Computed values

At the DFT (PBEsol) level, the polar Pca2₁ phase of ZrO$_2$ with 6.25 cat.% Sr and compensating vacancies on 3.12% of O sites (coherent with the (001) plane of the polar phase at 0% biaxial strain, in its own most stable orientation, one SQS supercell (Zr$_{30}$Sr$_2$O$_{62}$)) (remark: not checked against measurements) shows a smallest pseudocubic lattice constant of 5.056 Å, a second-longest pseudocubic lattice parameter of 5.122 Å and a longest pseudocubic axis of 5.279 Å.
At the r2SCAN+rVV10 level, a bilayer of WSSe (S-W-Se from the bottom) on WSSe (Se-W-S from the bottom) with its upper layer shifted 1/6 of the cell's long diagonal from AbA AbA stacking (under a vertical pressure of 1 GPa, sites lettered from the bottom, anions in capitals, AbA BcB is at 1/3) (remark: not checked against measurements) shows a relative enthalpy ΔH with respect to AbA BcB stacking of 65.10 meV per unit cell, a vdW gap d$_{vdW}$ (atomic plane to atomic plane) of 3.314 Å and a ΔV (top vacuum − bottom vacuum) of -14.3 mV.
According to r2SCAN+rVV10, one H2O molecule in a-GeSe$_2$ (bottleneck geometry for a single cell: centre to nearest atom of the empty glass 2.38 Å, shortest guest–glass separation H···Se 2.55 Å) (remark: a learned potential made the glass) has a jump length across the barrier of 3.5 Å, a largest shift in position of a glass atom from before to after the hop of 1.1 Å, a diffusion barrier of that individual hop from its less stable site, with coarser settings of 0.05 eV and a diffusion barrier of that individual hop from its more stable site, with coarser settings of 0.49 eV.
At the LC-ωPBE-D3(BJ)/SMD//B3LYP-D4 level, the aqueous cleavage of the Si-H bond of Si(SiH3)2(OH)-H (a cluster model of silicon) by OH⁻ with N(CH3)4⁺ (3 further explicit waters, etchant at 1 mol/L, its parts already together, associative path) (remark: this method missed its lab check; rough, as its top isn't a saddle) shows a ΔG‡ at 25 °C (maximum rise in G from the reactants or any prior minimum) of 61.7 kJ/mol and a log10(k$_{Eyring}$/s⁻¹) per bond at 25 °C with 1 mol/L pre-associated etchant of 2.0.
According to G0W0@ωB97X-D3(BJ)//ωB97X-D3(BJ), gaseous SiMe3(Me-amd) (name: (N,N'-dimethylacetamidinato)trimethylsilane) has an electron binding energy of occupied level 7, numbered downward from the highest with degenerate levels taken together of 13.5 eV, an electron binding energy of occupied level 8, numbered downward from the highest with degenerate levels taken together of 13.6 eV, an electron binding energy of occupied level 9, numbered downward from the highest with degenerate levels taken together of 13.9 eV, an electron binding energy of occupied level 10, numbered downward from the highest with degenerate levels taken together of 14.2 eV, an electron binding energy of occupied level 11, numbered downward from the highest with degenerate levels taken together of 14.8 eV and an electron binding energy of occupied level 12, numbered downward from the highest with degenerate levels taken together of 15.7 eV.
According to optB88-vdW//rev-vdW-DF2, the reaction Ni(CH2CHCH2)(Cp)* → Ni(CH2CCH2)(Cp)* + H* on Ni-terminated δ-Ni2Si(100) (axes b < a < c) precovered with 1.9 CH2CHCH2 per nm² (1.05 nm² cell) (remark: the same calculation in rev-vdW-DF2 missed its lab check on clean surfaces' barriers; the layer rearranges into a higher form than its reference, and a lower one may exist; close to its periodic image, so may depend on the cell's size; DFT didn't follow the whole path) has an E$_{TS}$ − E(gas-phase reactant) of -0.69 eV.
According to scalar-relativistic CCSD(T), an isolated pair of neutral La and Pb atoms (lowest electronic state found, relative to the separate atoms) (remark: not checked against measurements; less sure, as one determinant describes the pair poorly) has a pair interaction energy at an interatomic distance of 0.8 Å of 969.6 eV.
At the r2SCAN+rVV10//rev-vdW-DF2 level, cyclo[CH2CH2CH2CHCHCH] adsorbed on Si/Ti-terminated C54-TiSi2(131) (axes a < b < c) (remark: the same calculation in rev-vdW-DF2 missed its lab check) shows an E$_{form}$ using CH$_4$ gas and H$_2$ gas as references of 5.06 eV.
According to r2SCAN+rVV10, the reaction SiH3Cl(g) → SiH3* + Cl* (dissociative adsorption) at the two atoms of one dimer (bare Si and bare Si) on otherwise H-covered 3C-SiC(001)-2×1 (1.52 nm² surface cell) (remark: not checked against measurements) has a reactant adsorption energy (negative if bound) of -0.60 eV and a reaction energy with the separated reactants as the zero of energy, to the product of -3.10 eV.
According to optB86b-vdW on r2SCAN geometries, vacancy-mediated tungsten diffusion in intermetallic Mo$_3$Al [Pm$\bar{3}$n, no. 223] (substitutional on the Mo site, paired with V_Mo) (remark: not checked against measurements; activation energies built on it missed their lab check) has an energy barrier for migration parallel to [100] of 3.37 eV, an upper limit on the migration energy for diffusion in all three dimensions of 3.42 eV and a highest saddle-point energy for solute jumps, relative to the most stable solute–vacancy pair of 3.38 eV.
According to HSE06 on r2SCAN geometries, an O atom (bonded to 3 Ga; 3.01 Å from the defect) at an O vacancy holding two H (charge +2; as one H on metal and a hydroxyl; the missing O was bonded to 1 In and 2 Ga; nearest metals Ga at 1.9 Å, In at 2.2 Å, Ga at 2.5 Å, Ga at 2.8 Å and Ga at 3.6 Å) in indium gallium oxide (amorphous, 1 In per 2 Ga) (remark: such values missed their lab check; a learned potential made the glass) has a ¹⁷O quadrupole coupling constant (C_Q) of 6.04 MHz.
At the r2SCAN ΔSCF on r2SCAN+rVV10 geometries level, a C atom (in C12H9Co2O6; bonded to 2 C and 2 Co) of reacted dicobalt hexacarbonyl tert-butylacetylene (split into C12H9Co2O6 (on N and Si) and H (on N)) on bare β-Si3N4(0001) (coverage 0.67 per nm²) (remark: its lab check passed, but had no case like this; the surface is metastable, as it has a lower form; other products may be lower) shows a C 1s binding energy (referenced to the vacuum level of the adsorbate-free surface, calibrated to one measured line) of 289.47 eV.